We ran PBEsol on SnSeTe (C2/m) (-0.5% biaxial strain in the (100) plane) and found that its lattice constant a is 13.18 Å, its lattice constant b is 4.039 Å, its lattice constant c is 7.052 Å, its density is 6.584 g/cm³, its mean distance to the nearest neighbour is 2.845 Å and its shortest distance from Te to its first shell of neighbours is 2.965 Å.
When rhombohedral InB4N2P3 (R3m, No. 160) is calculated with r2SCAN+rVV10, the lattice constant a is 2.899 Å, the lattice constant c is 46.09 Å, the density is 4.142 g/cm³ and the mean distance to the nearest neighbour is 1.814 Å.